Calculated properties

At the HSE06+D3 level, fluorite-type SrCl₂ (Fm-3m, No. 225) (under uniaxial strain of -2.4% in the [110] direction, other dimensions fixed) (remark: without LO-TO splitting) shows a highest-frequency Γ mode without LO–TO splitting of 192 1/cm.

According to GGA-PBEsol, the In-Sn compound InSn (P4/mmm, No. 123) (+1% axial strain in the [100] direction) (remark: doubtful: the k-mesh, or the interpolation on it, may be too coarse; without LO-TO splitting) has a highest-frequency Γ mode without LO–TO splitting of 96 1/cm.